Calculated properties

Crystal	Space group	Case	Functional	Remark	Formation energy [eV]
Al$_{3}$GaAs$_{2}$Sb$_{2}$	R3m	neutral vacancy on the Al sublattice (VAl) (site 3 of 3), 32-atom cell, from the pure elements	GGA-PBEsol	doubtful	2.20
SnCl2	C2/m	neutral Sn interstitial, 27-atom cell, Cl-rich	rVV10	-	4.87
Sn$_{2}$Ag$_{4}$Au$_{3}$	C2/m	neutral vacancy on the Au sublattice (VAu) (next to 6 Ag, 3 Au and 3 Sn), 36-atom cell, from the pure elements	GGA-PBEsol	-	0.54
SnGa$_{6}$ZnN$_{8}$	Pm	neutral Ga self-interstitial (Ga$_{i}$), 32-atom cell, from the pure elements	HSE	doubtful: it includes the strain energy of another functional's geometry	6.69
Ge$_{4}$Se$_{3}$Te	Pm	neutral vacancy on the Se sublattice (VSe) (site 1 of 3), 32-atom cell, from the pure elements	GAM	doubtful: it includes the strain energy of another functional's geometry	1.44
Mn$_{2}$WSi	P4/mmm	neutral vacancy on the W sublattice (VW), 32-atom cell, from the pure elements	r²SCAN	-	2.33
Al$_{3}$NbTi$_{2}$	Cmmm	neutral antisite Ti on the Nb sublattice (TiNb), 36-atom cell, from the pure elements	r²SCAN	-	-0.10
Pd$_{3}$Te$_{8}$	R$\bar{3}$	neutral antisite Te on the Pd sublattice (TePd), 33-atom cell, Pd-rich	HSE	doubtful: it includes the strain energy of another functional's geometry	2.55
CrTi$_{2}$Zr$_{2}$N$_{5}$	I4/mmm	neutral vacancy on the Zr sublattice (VZr), 50-atom cell, from the pure elements	HSE	doubtful: it includes the strain energy of another functional's geometry	3.34
Au$_{3}$Pt$_{12}$V	P4/mmm	neutral O interstitial (O$_{i}$), 32-atom cell, from the pure elements	r²SCAN	-	3.03
LaCoNi	P-6m2	neutral Ni-on-Co antisite, 24-atom cell, from the pure elements	HSE	doubtful: it includes the strain energy of another functional's geometry	-1.40
Mn2Fe3Co4Ni3	Cm	neutral Co vacancy (next to 5 Co, 4 Mn and 3 Ni), 36-atom cell, from the pure elements	GGA-PBEsol	doubtful: the cells may be in different spin or electronic states, so their differences needn't come from the stated change	2.04